DFT results

We ran r²SCAN+rVV10 on Fm-3m Ag(100) on I-42d AgAlS2(101) (remark: this method failed a lab check: work of separation) and found that its interfacial work of separation is 1.22 J m⁻².